r2SCAN run on Re₃WSe₂Te₆ in P3m1 finished: net magnetic moment = 0.24 μB/atom
rev-vdW-DF2 run on GeMo₂SnTe₆ in R3, (0001) biaxial strain, ε = -0.5% finished: net magnetic moment = 0.41 μB/atom
PBEsol run on Cr₃TiN₄ in Pm3̄m (remark: not the ground state) finished: net magnetic moment = 0.90 μB/atom
r2SCAN run on SnMnSr₃O₆ in R3̄c finished: net magnetic moment = 0.00 μB/atom